First-principles data

Task: estimate the transition-state theory on rev-vdW-DF2//r2SCAN+rVV10 result for the reaction [C2H3O2]* + Ru(PhEt)(Et-chd) → [C2H3O2]Ru(PhEt)* + Et-chd (Ru(PhEt)(Et-chd) = (1-ethyl-1,4-cyclohexadiene)(ethylbenzene)ruthenium) at a full inhibitor layer of acetic acid (bound by AcOH + OH* → C2H3O2* + H2O; 0.7 per nm²) on SiOCH, modeled as methylated amorphous SiO2 with 2.8 Si-CH3 and 1.4 OH per nm² (supercell area 1.45 nm², p_gas = 10 Pa) (remark: not checked against measurements; crowded by its periodic images; no saddle was found; one patch of a glass that a learned potential made; the products lie above the transition state; the slab may have a lower form; with estimated vibrations).
Answer: log10 of the net turnover frequency in s⁻¹ at 150 °C, neglecting competing reactions -30.9, log10 of the net turnover frequency in s⁻¹ at 250 °C, neglecting competing reactions -24.2 and log10 of the net turnover frequency in s⁻¹ at 350 °C, neglecting competing reactions -19.6